First-principles data

the initially clean TiO2-terminated tetragonal SrTiO3(001) slab with 14.9 HCl per square nanometre adsorbed (1.21 nm² cell) was studied in RPBE//r2SCAN+rVV10 (remark: a rebuilt layer, which a real surface needn't reach), where its vacuum potential energy step change from the unmodified surface, relative to the deep-slab potential equals 2.48 eV.